Simulation summary

[DFT-r2SCAN] Bi2O2Te (I4/mmm), Sb substituting for Te, 1 in 5: lattice parameter along the a axis = 3.972 Å, c-axis length = 13.00 Å, doped-site bond distance d_avg, averaged over the 22 nearest neighbours = 3.753 Å, ΔV/V (per-atom volumes) = 0.791 %
[DFT-r2SCAN] CdMg2S6Zn3 (#8): lattice parameter along the a axis = 20.55 Å, lattice parameter b = 3.924 Å, c-axis length = 6.402 Å